First-principles data

Formula	Case	Theory	Remark	Transition level above valence band of 4H-SiC (-3/-4) [eV]
Si vacancy near the SiO$_{2}$/4H-SiC(0001) and (000-1) interfaces	0.7 Å from the SiO$_{2}$/4H-SiC(0001) Si-face interface (interface 1), on the 4H-SiC side	HISS	one site in one model; one charge is only metastable; the same calculation in HSE06 missed its lab check	3.98